Computed values

## alpha-WB (I41/amd), neutral W vacancy
r²SCAN with the RPA's correction results
energy to create a vacancy of the most electropositive constituent (RPA-corrected): 1.61 eV